Computed values

BEEF-vdW gives NOSc2(001) surface (C2/c, #15) (11.1 Å film) a density of states within about 0.2 eV of the Fermi level of 0.348 states/eV per atom.
HSE06 hybrid DFT predicts that intermetallic VMoRu(100) surface (P4/nmm, #129) (6.0 Å film) has a density of states within about 0.2 eV of the Fermi level of 0.620 states/eV per atom.
r2SCAN meta-GGA gives the copper indium antimonide Cu2In2Sb (C2/m, #12) a density of states within about 0.2 eV of the Fermi level of 0.321 states/eV per atom.
r2SCAN+SOC gives the (110) face of titanium molybdenum antimonide Ti2MoSb (P4/mmm, #123) (7.2 Å film) a density of states within about 0.2 eV of the Fermi level of 0.876 states/eV per atom.
r2SCAN+rVV10+SOC predicts that the (100) face of zirconium iridium platinum silicide Zr2IrPtSi2 (Pmn21, #31) (3.9 Å film) (remark: doubtful: the average over energy may be far from the value at the Fermi level itself, and can even change the other way) has a density of states within about 0.2 eV of the Fermi level of 0.782 states/eV per atom.
mBEEF predicts that the strontium platinum palladium oxide SrPtPdO6 (P312, #149) has a density of states within about 0.2 eV of the Fermi level of 1.053 states/eV per atom.
HSE06 hybrid DFT gives the (100) face of palladium copper phosphide Pd7CuP2 (I4/mmm, #139) (7.8 Å film) a density of states within about 0.2 eV of the Fermi level of 0.369 states/eV per atom.
DFT-LDA predicts that GeSnSr2Zn2 (P-6m2, #187) has a density of states within about 0.2 eV of the Fermi level of 0.293 states/eV per atom.
r2SCAN+rVV10 predicts that the (100) surface of CoAgAl2 (I-4m2) (5.5 Å film) has a density of states within about 0.2 eV of the Fermi level of 0.645 states/eV per atom.
r2SCAN meta-GGA gives the (100) surface of BaAg2Bi2 (P4/nmm) (4.9 Å film) (remark: doubtful) a density of states within about 0.2 eV of the Fermi level of 0.262 states/eV per atom.
DFT (PBEsol) predicts that rhombohedral polonium(10-10) surface (9.6 Å film) has a density of states within about 0.2 eV of the Fermi level of 0.827 states/eV per atom.
optB88-vdW predicts that the (11-20) surface of TaWCN (P-6m2) (5.8 Å film) has a density of states within about 0.2 eV of the Fermi level of 0.600 states/eV per atom.
HSE06 hybrid DFT gives intermetallic Mg2Y3Ag(110) surface (P4/mmm, #123) (5.2 Å film) (remark: doubtful) a density of states within about 0.2 eV of the Fermi level of 1.044 states/eV per atom.
r2SCAN+rVV10 predicts that a two-dimensional crystal of Br4KOOs (C2/m, #12) (2 layers) (remark: doubtful) has a density of states within about 0.2 eV of the Fermi level of 0.792 states/eV per atom, a spin polarisation near the Fermi level of -5.94 % and a largest spin moment on one atom of 0.059 μB.
r2SCAN meta-GGA predicts that the (10-10) face of diiron silicide (Fe2Si) (P-62m, #189) (16.7 Å film) has a density of states within about 0.2 eV of the Fermi level of 0.476 states/eV per atom, a spin polarisation near the Fermi level of -49.46 % and a largest spin moment on one atom of 2.757 μB.
HSE06 hybrid DFT predicts that intermetallic FeCo3Ni2(11-20) surface (P3m1, #156) (4.9 Å film) has a density of states within about 0.2 eV of the Fermi level of 0.200 states/eV per atom, a spin polarisation near the Fermi level of 5.25 % and a largest spin moment on one atom of 3.353 μB.
DFT (PBEsol) predicts that intermetallic Mg3Sc4Al (P4/mmm, #123) has a density of states within about 0.2 eV of the Fermi level of 0.985 states/eV per atom, a shear modulus (Hill average) of 32.67 GPa, a Young's modulus (Hill average) of 82.45 GPa, an elastic constant C11 of 76.55 GPa, an elastic constant C12 of 46.44 GPa and an elastic constant C13 of 51.17 GPa.
r2SCAN meta-GGA gives the (001) surface of Nb4CrN5 (I4/m) (4.3 Å film) a density of states within about 0.2 eV of the Fermi level of 0.381 states/eV per atom, a spin polarisation near the Fermi level of -4.19 % and a largest spin moment on one atom of 3.102 μB.
r2SCAN+SOC gives HfTi2C3 (I4/mmm) a density of states within about 0.2 eV of the Fermi level of 0.124 states/eV per atom.
DFT-LDA predicts that intermetallic Mn2Ga5(100) surface (P4/mbm, #127) (8.7 Å film) has a density of states within about 0.2 eV of the Fermi level of 0.501 states/eV per atom, a spin polarisation near the Fermi level of -29.50 % and a largest spin moment on one atom of 2.745 μB.
r2SCAN meta-GGA gives intermetallic Zr5VRu4(110) surface (P4/mmm, #123) (9.1 Å film) (remark: doubtful) a density of states within about 0.2 eV of the Fermi level of 0.660 states/eV per atom, a spin polarisation near the Fermi level of 4.62 % and a largest spin moment on one atom of 2.769 μB.
HISS predicts that the (100) surface of Ti2Pd2Ag (P4/mbm) (3.7 Å film) has a density of states within about 0.2 eV of the Fermi level of 0.563 states/eV per atom.
r2SCAN meta-GGA gives intermetallic Ru2Ni2Cu (I4/mmm, #139) a density of states within about 0.2 eV of the Fermi level of 0.866 states/eV per atom.
DFT-LDA gives the (11-20) face of scandium tin bismuth nitride Sc4SnBiN2 (P-6m2, #187) (5.0 Å film) a density of states within about 0.2 eV of the Fermi level of 0.945 states/eV per atom.
DFT (PBEsol) gives the (110) surface of Ti2WCu (P4/mmm) (4.5 Å film) a density of states within about 0.2 eV of the Fermi level of 0.963 states/eV per atom.
HSE12 predicts that intermetallic Sr2PtZn (P21/m, #11) has a density of states within about 0.2 eV of the Fermi level of 0.405 states/eV per atom.
DFT (PBEsol) predicts that the (010) surface of AuAgSn2 (P21/m) (6.5 Å film) (remark: doubtful) has a density of states within about 0.2 eV of the Fermi level of 0.403 states/eV per atom.
r2SCAN meta-GGA gives a (10-11) surface slab of lanthanum zinc arsenide LaZn2As2 (about 10 Å thick (on the ordered crystal's own axes), with Mg for the outermost Zn) a density of states within about 0.2 eV of the Fermi level of 0.377 states/eV per atom.
optB86b-vdW predicts that the (110) face of lanthanum antimonide (LaSb) (P4/mmm, #123) (8.8 Å film) (remark: doubtful) has a density of states within about 0.2 eV of the Fermi level of 0.540 states/eV per atom.
LDA+SOC gives the scandium zirconium phosphide ScZrP2 (P4/mmm, #123) a density of states within about 0.2 eV of the Fermi level of 0.360 states/eV per atom and a mean Fermi velocity of 6.867 10⁵ m/s.
r2SCAN meta-GGA gives the (311) surface of Ag (Fm-3m) (15.9 Å film) a density of states within about 0.2 eV of the Fermi level of 0.270 states/eV per atom.
HISS gives GeIn2STe2 (I4mm, #107) a density of states within about 0.2 eV of the Fermi level of 0.387 states/eV per atom.